{"formula": "Tm2SnS5", "sg": "Imm2", "xc": "HSE", "remark": "4f levels left out", "calculated least direct gap [eV]": 2.57}
{"formula": "SrZnOTe", "sg": "R3m", "xc": "rev-vdW-DF2", "calculated least direct gap [eV]": 1.82}
{"formula": "Lu2O3", "sg": "Ia-3", "xc": "r²SCAN", "calculated least direct gap [eV]": 4.09, "lab value": "band gap = 5.5 eV"}
{"formula": "LiLuO2", "sg": "R-3m", "xc": "HSE", "calculated least direct gap [eV]": 6.31, "calculated band gap with spin-orbit coupling [eV]": 6.07, "density [g/cm³]": 7.66, "energy above competing phases [meV/atom]": 89}
{"formula": "lithium borocarbide (LiBC)", "sg": "P6_3/mmc", "xc": "HSE", "calculated least direct gap [eV]": 1.95}
{"formula": "Li4Be2P2S", "sg": "P-3m1", "xc": "HSE06+D3", "calculated least direct gap [eV]": 3.50, "density [g/cm³]": 2.00, "energy above competing phases [meV/atom]": 50}
{"formula": "Ba6PtHf5O18", "sg": "R-3m", "xc": "r²SCAN", "calculated least direct gap [eV]": 3.08, "calculated band gap with spin-orbit coupling [eV]": 3.00}
{"formula": "AgBiO2", "sg": "Pca2_1", "xc": "HSE06+D3", "calculated least direct gap [eV]": 2.13, "density [g/cm³]": 9.14, "energy above competing phases [meV/atom]": 65}
{"formula": "AgThPa2N5", "sg": "R3m", "xc": "r²SCAN", "calculated least direct gap [eV]": 1.20, "calculated band gap with spin-orbit coupling [eV]": 0.57}
{"formula": "KBaPb2Hf2TiTaS12", "sg": "P-1", "xc": "HSE", "calculated least direct gap [eV]": 1.56}
{"formula": "Tl2Ca2Pb2Mg3Ge4S16", "sg": "I-42d", "xc": "HSE", "calculated least direct gap [eV]": 3.21, "density [g/cm³]": 4.23, "energy above competing phases [meV/atom]": 43}
{"formula": "Sr6NdAl7O18", "sg": "R-3", "xc": "r²SCAN", "remark": "4f levels left out", "calculated least direct gap [eV]": 4.44}
{"formula": "gold monosulfide (AuS)", "sg": "P2_1/c", "xc": "HSE", "calculated least direct gap [eV]": 1.08}
{"formula": "CuMgHg2GaTe5", "sg": "C222_1", "xc": "HSE", "calculated least direct gap [eV]": 1.06}
{"formula": "Th2TiO6", "sg": "Ccce", "xc": "HSE", "calculated least direct gap [eV]": 5.22, "density [g/cm³]": 8.39}
{"formula": "Ca2ZrTiO6", "sg": "P2_1/c", "xc": "HSE", "calculated least direct gap [eV]": 4.58, "calculated band gap with spin-orbit coupling [eV]": 4.57}
{"formula": "Ga2Al2Sb3As", "sg": "P-4m2", "xc": "r²SCANh", "calculated least direct gap [eV]": 1.13, "calculated band gap with spin-orbit coupling [eV]": 0.92, "density [g/cm³]": 4.83, "energy above competing phases [meV/atom]": 27}
{"formula": "gamma-germanium telluride", "sg": "Pnma", "xc": "HSE", "calculated least direct gap [eV]": 0.53}
{"formula": "FeOs2GaAlSi3", "sg": "P-1", "xc": "HSE", "calculated least direct gap [eV]": 1.00}
{"formula": "PbPtSe3", "sg": "Pnma", "xc": "HSE", "calculated least direct gap [eV]": 0.94}
{"formula": "CaHf2O2N2", "sg": "R-3m", "xc": "HSE", "calculated least direct gap [eV]": 3.45}
{"formula": "SbICl2", "sg": "P2_1/c", "xc": "HSE06+D3", "calculated least direct gap [eV]": 3.65, "density [g/cm³]": 4.19, "energy above competing phases [meV/atom]": 26}
{"formula": "Cs2Hf3O6(O2)", "sg": "C2/m", "xc": "HSE", "calculated least direct gap [eV]": 3.09, "density [g/cm³]": 6.45, "energy above competing phases [meV/atom]": 30}
{"formula": "LiSi2C2", "sg": "R-3m", "xc": "r²SCAN", "calculated least direct gap [eV]": 2.53}
{"formula": "K2B2OS4", "sg": "Pbcn", "xc": "HSE", "calculated least direct gap [eV]": 3.95, "density [g/cm³]": 1.68, "energy above competing phases [meV/atom]": 39}
{"formula": "ZnGa2SnP4", "sg": "I-42m", "xc": "HSE06+D3", "calculated least direct gap [eV]": 2.12, "calculated band gap with spin-orbit coupling [eV]": 2.00, "density [g/cm³]": 4.47, "energy above competing phases [meV/atom]": 7}
{"formula": "AlSb3", "sg": "P3m1", "xc": "HSE", "calculated least direct gap [eV]": 0.69}
{"formula": "PtGe2O6", "sg": "P-31m", "xc": "HSE", "calculated least direct gap [eV]": 2.74}
{"formula": "ZrNbO3N", "sg": "Pca21", "xc": "HSEsol", "calculated least direct gap [eV]": 3.06, "calculated band gap with spin-orbit coupling [eV]": 3.01, "density [g/cm³]": 6.48, "energy above competing phases [meV/atom]": 32}
{"formula": "SrMg2InGaN4", "sg": "P42/m", "xc": "HSE", "calculated least direct gap [eV]": 2.18}
{"formula": "KAl2GeAs", "sg": "Pnma", "xc": "HSE", "calculated least direct gap [eV]": 0.41}
{"formula": "In16O17", "sg": "Amm2", "xc": "HSE", "calculated least direct gap [eV]": 1.41}